Within r2SCAN+rVV10, a surface Hf atom (bonded to 5 O, and to Cl of the adsorbate; 1.7 Å below the adsorbate-free surface's top heavy atom) beside reacted SiMe3Cl (split into C3H9Si (on O) and Cl (on Hf)) on bare, unpassivated amorphous HfO$_{2}$ (θ = 0.84 nm⁻²) (remark: one small patch, and a learned potential made the glass; other products may be lower) is found to have a minimum bond distance r$_{min}$(Hf–O) of 2.03 Å, a longest Hf–O bond of 2.22 Å and a surface–adsorbate Hf–Cl bond length of 2.39 Å.